We ran r²SCAN with the RPA's correction on the neutral gold vacancy in orthorhombic AuSrBaSi$_{3}$ [Fmmm] and found that its Au vacancy formation energy with RPA correction is 2.11 eV.